initially clean W(110) surface with O at a coverage of 4.7 × 10¹⁴ cm⁻², recoil ejection of WO from the surface, WO with its shared ligands kicked outward normal to the surface, its W bonded to 10 surface W and 1 surface O atoms, its O atoms making 2 bonds to surface W, W 1.15 Å under the uppermost atom, 0.85 nm², 0 K, one run at 16.07 eV recoil; r²SCAN molecular dynamics; potential energy gain after 14.51 fs 2.01 eV; potential energy gain after 29.15 fs 3.58 eV; potential energy gain after 44.85 fs 5.07 eV; potential energy gain after 62.08 fs 7.08 eV; potential energy gain after 80.08 fs 8.35 eV; potential energy gain after 104.08 fs 10.92 eV
amino-functionalized m-HfO2(001) with bridging NH2 at 3.8 per nm² and bridging OH at 3.8 per nm², recoil ejection of O from the surface, one trajectory with 12.42 eV imparted along the outward normal to O lying 2.63 Å below the uppermost atom and held to the surface by 3 O-Hf bonds, 1.06 nm² surface cell at 0 K; r²SCAN molecular dynamics; potential energy gain after 42.02 fs 9.26 eV; potential energy gain after 51.02 fs 9.67 eV; potential energy gain after 63.02 fs 10.11 eV; potential energy gain after 75.02 fs 10.34 eV
initially clean Cu(111) surface with H at a coverage of 9.1 × 10¹⁴ cm⁻², recoil ejection of H from the surface, outermost H atom with 3 H-Cu bonds to the surface, 2.72 eV recoil along the outward surface normal, 0.66 nm² cell, 0 K, single trajectory; r²SCAN molecular dynamics; potential energy gain after 2.44 fs 0.54 eV; potential energy gain after 5.41 fs 1.55 eV; potential energy gain after 9.9 fs 2.27 eV; potential energy gain after 15.67 fs 2.49 eV
H-passivated Si(100)-2×1 (one H on every dimer atom) after H-to-I exchange at an areal density of 5.1 nm⁻², recoil ejection of I from the surface, outermost I atom with 1 I-Si bond to the surface, 4.136 eV recoil along the outward surface normal, 1.18 nm² cell, 0 K, single trajectory; r²SCAN molecular dynamics; potential energy gain after 22.79 fs 0.66 eV; potential energy gain after 44.79 fs 1.40 eV; potential energy gain after 73.39 fs 2.33 eV; potential energy gain after 112.99 fs 3.15 eV; potential energy gain after 165.79 fs 2.97 eV